Calculated properties

Task: estimate the r2SCAN shifted to the HSE06 gap result for tetragonal AlAgNaF6 (#102).
Answer: refractive index in the long-wavelength limit 1.56, ion-clamped dielectric constant 2.43, refractive index n (λ = 589 nm) 1.62, long-wavelength refractive-index anisotropy 0.074, optical anisotropy Δn (589 nm) 0.119 and threshold energy for direct absorption of 1 per micrometer 2.51 eV

Q: What does r2SCAN+rVV10 shifted to the HSE06 gap give for trigonal CdLiKSe2 (#156)?
A: The refractive index in the long-wavelength limit is 2.19, the ion-clamped dielectric constant is 4.78, the refractive index n (λ = 589 nm) is 2.39, the long-wavelength refractive-index anisotropy is 0.016, the optical anisotropy Δn (589 nm) is 0.072 and the threshold energy for direct absorption of 1 per micrometer is 2.16 eV.